{"formula": "ordered Ta0.5Nb0.5C", "sg": "R-3m", "xc": "r2SCAN", "degree of current spin polarization (negative when minority-spin dominated) [%]": 0.00, "ωp,min over all directions [eV]": 6.63, "largest principal value of the plasma frequency tensor [eV]": 7.34, "ρλ product [10⁻¹⁶ Ω m²]": 8.2, "ρ × λ (best axis) [10⁻¹⁶ Ω m²]": 7.9, "resistivity × electron MFP, worst axis [10⁻¹⁶ Ω m²]": 9.0}
{"formula": "PrNi4B", "sg": "P6/mmm", "xc": "r2SCAN", "degree of current spin polarization (negative when minority-spin dominated) [%]": 0.00, "ωp,min over all directions [eV]": 2.55, "largest principal value of the plasma frequency tensor [eV]": 4.77, "ρλ product [10⁻¹⁶ Ω m²]": 17.3, "ρ × λ (best axis) [10⁻¹⁶ Ω m²]": 9.4, "resistivity × electron MFP, worst axis [10⁻¹⁶ Ω m²]": 29.7}